HCl on Si-H-terminated α-cristobalite SiO2(101) (4.9 Si-H per nm²), coverage 0.61 per nm², intact
functional: CCSD(T)-corrected RPA+rSE//r2SCAN+rVV10
remark: not checked against measurements
adsorption energy (negative if bound): -0.22 eV

RuO4 on a Si(100)-(2×1) slab whose dimer atoms each carry one H, coverage 0.85 per nm², intact
functional: HSE06-D3//r2SCAN+rVV10
remark: not checked against measurements; the gap nearly closes, so it's sensitive to the cell and method; at best metastable, as a reacted form is lower in r2SCAN+rVV10; a bond of the surface opens
adsorption energy (negative if bound): -4.07 eV